Calculated properties

Calculations on Re on Pt's site in PtAl2 (Fm-3m) (rich limits set by the pure elements or spontaneous vacancies, ignoring other compounds) with RPBE on r²SCAN geometries (remark: not checked against measurements) yield a defect formation energy of dissolved Re, Pt-rich chemical potentials, bulk Re reference of 3.37 eV and a defect formation energy of dissolved Re, Al-rich chemical potentials, bulk Re reference of 0.74 eV.

With PBEsol on r²SCAN geometries, we obtain for an extra W atom in amorphous Al3O3N (charge +1, Fermi level at mid-gap, mean over cells' lowest sites) (remark: not checked against measurements; a learned potential made the glass) a solution energy with respect to elemental bulk W of 4.73 eV and a solution energy with a gas-phase W atom as reference of -4.42 eV.

With PBEsol on r²SCAN geometries, we obtain for a cadmium atom occupying a silicon lattice site in hexagonal TaSi₂ (P6₂22, No. 180) (element-rich limits at μ_i = μ_i(pure element) or where a vacancy formation energy reaches zero, other compounds neglected) (remark: not checked against measurements) a defect formation energy of dissolved Cd, Ta-rich chemical potentials, bulk Cd reference of 1.30 eV and a defect formation energy of dissolved Cd, Si-rich chemical potentials, bulk Cd reference of 2.18 eV.

With PBEsol on rescaled r²SCAN geometries, we obtain for one O atom captured by the B monovacancy in hexagonal ZrB₂ (P6/mmm, No. 191) (O adjacent to 1 B, including the cost of creating the vacancy, H₂O as O source with H₂ as by-product, elemental reservoir for the removed B) (remark: not checked against measurements) a heat of solution without zero-point correction of 4.11 eV and a dissolution energy with r2SCAN zero-point correction of 3.90 eV.

With r²SCAN on r²SCAN+rVV10 geometries, we obtain for one H2O molecule in amorphous GeO2 (at one cell's lowest site, centred 2.4 Å from the nearest atom of the undisturbed glass, closest contact H to O 1.77 Å) (remark: not checked against measurements; a learned potential made the glass) a binding energy of the dissolved species in the host (free gas as zero, negative if bound) of -0.73 eV.

Calculations on W_i in amorphous Si₃N₄ (total charge +4, E_F halfway between the band edges, sample mean over cells with the metal at each cell's lowest-energy site) with r²SCAN+rVV10 on r²SCAN geometries (remark: not checked against measurements; a learned potential made the glass; the guest binds to a flaw of the glass in some cells; the glass settled further in some cells) yield a solution energy with respect to elemental bulk W of 6.69 eV and a solution energy with a gas-phase W atom as reference of -1.67 eV.

Calculations on a hafnium atom occupying a molybdenum lattice site in orthorhombic MoN (Pnma, No. 62) with r2SCAN meta-GGA (remark: not checked against measurements; the perfect host can distort, which makes this less sure) yield a solution energy of Hf relative to bulk Hf and bulk Mo of -1.94 eV.

Calculations on an osmium atom occupying a titanium lattice site in hexagonal TiB₂ (P6/mmm, No. 191) with PBEsol on r²SCAN geometries (remark: not checked against measurements; may not be converged with the cell's size) yield a solution energy of Os relative to bulk Os and bulk Ti of 4.44 eV.

Calculations on an interstitial magnesium atom in trigonal Ta₂C (P-3m1, No. 164) with r2SCAN meta-GGA (remark: not checked against measurements) yield a Mg defect formation energy (reference: elemental bulk Mg) of 7.32 eV.

With PBEsol on r²SCAN geometries, we obtain for an extra P atom in amorphous MoN (relaxed from the largest voids, mean over sites) (remark: not checked against measurements; a learned potential made the glass) a solution energy with respect to elemental bulk P of 0.01 eV.

Calculations on one N atom captured by the Hf monovacancy in hexagonal HfB₂ (P6/mmm, No. 191) (nitrogen absorbed from gaseous N₂ at a site bordered by 2 B, counting the cost of creating the vacancy by moving one Hf to its elemental phase) with RPBE on rescaled r²SCAN geometries (remark: not checked against measurements) yield a heat of solution without zero-point correction of 7.26 eV and a dissolution energy with r2SCAN zero-point correction of 7.28 eV.

With r2SCAN meta-GGA, we obtain for one N atom captured by the Ni monovacancy in cubic AlNi₃ (Pm-3m, No. 221) (N coordination: 5 Ni, incl. E_f(V_Ni) vs. elemental Ni, N source: N₂ gas) (remark: not checked against measurements; run without spin, though r2SCAN would give the crystal moments) a heat of solution without zero-point correction of 0.98 eV and a ZPE-corrected solution energy of 1.02 eV.